Calculated properties

La6SbAs2S3 in C2/m by r2SCAN+rVV10 => real permittivity ε′ at 633 nm 6.4, ε$_{2}$ at 633 nm 3.0
ScPt5B in P4/mmm by r²SCAN => mean net atomic charge of Sc from Bader analysis 1.71 e, mean net atomic charge of Pt from Bader analysis -0.40 e, mean net atomic charge of B from Bader analysis 0.30 e
TlRbGe$_{2}$Br$_{6}$ in C2/c by r2SCAN+rVV10 => mean net atomic charge of Rb from Bader analysis 0.85 e, mean net atomic charge of Tl from Bader analysis 0.71 e, mean net atomic charge of Ge from Bader analysis 0.94 e, mean net atomic charge of Br from Bader analysis -0.57 e
CoRa$_{2}$B$_{6}$O$_{12}$ in R-3 by r2SCAN+U => ΔE$_{f}$ -2.73 eV/atom
TaRuP (tantalum ruthenium phosphide) in Pnma by r²SCAN => interband ε$_{2}$ at 3 eV 21, interband ε$_{2}$ at 5 eV 11
La$_{2}$Pt$_{3}$CuSi$_{4}$ (lanthanum platinum copper silicide) in P-4m2 by r²SCAN => plasma energy 4.71 eV, root-mean-square Fermi velocity 6.23 ×10⁵ m/s, ρ$_{0}$ × λ 14.1 ×10⁻¹⁶ Ω m², min. plasma freq. 3.32 eV, largest principal plasma frequency 5.27 eV, ρλ product along the best axis 11.5 ×10⁻¹⁶ Ω m²
Pt2Te in Cmcm by r2SCAN+rVV10 => mean net atomic charge of Pt from Bader analysis -0.21 e, mean net atomic charge of Te from Bader analysis 0.43 e
Pt-Ga-Sn compound Pt$_{12}$GaSn$_{3}$ in P4/mmm by r²SCAN => plasma energy 2.06 eV, root-mean-square Fermi velocity 2.76 ×10⁵ m/s, ρ$_{0}$ × λ 34.6 ×10⁻¹⁶ Ω m², min. plasma freq. 1.30 eV, largest principal plasma frequency 2.36 eV, ρλ product along the best axis 26.9 ×10⁻¹⁶ Ω m²
SrMg8Ga4 in I4/mmm by r²SCAN => lightness (L*) 89, colour parameter a* 1, CIELAB b* 0.00, CIELAB chroma C* 1
Ba2RuAgN in P4/mmm by r2SCAN+rVV10 => reflectance at 450 nm 46 %, reflectance at 550 nm 47 %, reflectance at 633 nm 53 %, reflectance at 650 nm 55 %
Na$_{3}$MnNp$_{2}$Se$_{6}$ (sodium manganese neptunium selenide) in C2/m by r2SCAN+rVV10 => d$_{NN}$(Mn–Se) 2.78 angstrom, d$_{NN}$(Np–Se) 2.87 angstrom, d$_{NN}$(Na–Se) 2.97 angstrom
Bi$_{2}$CeO$_{4}$Cl in P4/mmm by r2SCAN+U => net spin moment 0.00 μB/atom
Au8GaSb2 in C2/m by r²SCAN => volume 20.7 Å^3/atom
La6CTe5 in C2/m by r2SCAN+rVV10 => main component V$_{zz}$ of the EFG tensor at C 0.32 ×10²¹ V/m², (V$_{xx}$ − V$_{yy}$)/V$_{zz}$ at the C site 0.09
double perovskite TbKCs$_{2}$Cl$_{6}$ by r2SCAN+rVV10 => d$_{NN}$(Tb–Cl) 2.62 angstrom, d$_{NN}$(K–Cl) 2.92 angstrom, d$_{NN}$(Cs–Cl) 3.93 angstrom
NiIn2GeO6 in R3 by r2SCAN+U => energy above the convex hull 51 meV/atom, D$_{calc}$ 6.92 g/cm3
Li2BeCl4 in Pnma by r²SCAN => number of electrons in occupied 3p states per Cl atom 5.5, barycentre of the filled part of the Cl 3p band referenced to the valence band edge E$_{v}$ -1.39 eV
orthorhombic Ba3CeSe7 in #44 by r2SCAN+rVV10 => mean net atomic charge of Ba from Bader analysis 1.44 e, mean net atomic charge of Ce from Bader analysis 1.85 e, mean net atomic charge of Se from Bader analysis -0.88 e
Na6Po2O in P-3m1 by r2SCAN shifted to the HSE06 gap => n$_{∞}$ 2.31, optical dielectric constant 5.31, real refractive index (589 nm) 2.57, birefringence in the long-wavelength limit 0.038, refractive-index anisotropy at 589 nm 0.044, optical absorption edge at 1 μm⁻¹ (direct transitions only) 1.64 eV
La2CoZnN in P4/mmm by r²SCAN => width of the hyperbolic region 0.00 eV, mean ε2 over 800–2500 nm (interband only, no Drude term) 32
CoF2 in P42/mnm by r2SCAN+U shifted to the HSE06 gap => index of refraction at 589 nm for light polarized perpendicular to the c-axis 1.55, refractive index for 589 nm light polarised parallel to the c-axis 1.57; vs observed: refractive index 1.52 (at 589 nm, in the basal plane), refractive index 1.547 (at 589 nm, along c)
Pt$_{2}$SrGeSb in P2$_{1}$/m by r²SCAN => free-carrier plasma energy without interband screening 4.61 eV, minimum Drude plasma frequency over polarization directions 3.13 eV, lowest-energy plasmon 13.28 eV, plasmonic quality factor −ε$_{1}$/ε$_{2}$ at 633 nm 0.54, solar energy absorption of an opaque layer 40 %, luminous transmittance of a 10 nm thick film 39 %
BiEuCa$_{2}$Na$_{3}$Sb$_{2}$ in Amm2 by r2SCAN+rVV10 => m$_{e}$* 0.25 m_e
Sc-Mn-Al-Sn compound Sc$_{3}$MnAl$_{3}$Sn$_{2}$ in P-62m by r²SCAN => mean net atomic charge of Sc from Bader analysis 1.46 e, mean net atomic charge of Mn from Bader analysis -1.70 e, mean net atomic charge of Al from Bader analysis 0.55 e, mean net atomic charge of Sn from Bader analysis -2.16 e
CdGeBi$_{2}$ in I-42d by r2SCAN+rVV10 => volume 34.2 Å^3/atom
RhNiBO$_{5}$ in P-1 by r2SCAN+U => average QTAIM atomic volume of Ni 9.4 Å^3, average QTAIM atomic volume of Rh 10.1 Å^3, average QTAIM atomic volume of B 1.2 Å^3, average QTAIM atomic volume of O 10.9 Å^3
Cs$_{2}$TeCl in Cmcm by r2SCAN+rVV10 => Te–Te nearest-neighbor distance 3.03 angstrom, d$_{NN}$(Cs–Cl) 3.34 angstrom
Ba3AgTl2 in Cmmm by r²SCAN => average QTAIM atomic volume of Ba 30.9 Å^3, average QTAIM atomic volume of Ag 39.8 Å^3, average QTAIM atomic volume of Tl 44.3 Å^3
Y-Zr-Ir compound Y$_{2}$ZrIr$_{3}$ in P6$_{3}$/mmc by r²SCAN => d$_{NN}$(Zr–Ir) 2.70 angstrom, d$_{NN}$(Y–Ir) 3.01 angstrom
CsReCl$_{6}$ (cesium rhenium chloride) in R-3 by r2SCAN+rVV10 => computed energy band gap 0.00 eV
Tl$_{3}$YAc$_{2}$Se$_{6}$ (thallium yttrium actinium selenide) in C2/m by r2SCAN+rVV10 => main component V$_{zz}$ of the EFG tensor at Y 1.07 ×10²¹ V/m², (V$_{xx}$ − V$_{yy}$)/V$_{zz}$ at the Y site 0.40, main component V$_{zz}$ of the EFG tensor at Ac 10.4 ×10²¹ V/m², (V$_{xx}$ − V$_{yy}$)/V$_{zz}$ at the Ac site 0.20
RbCeAgSe3 in Cmcm by r2SCAN+rVV10 => main component V$_{zz}$ of the EFG tensor at Ce 6.49 ×10²¹ V/m², (V$_{xx}$ − V$_{yy}$)/V$_{zz}$ at the Ce site 0.68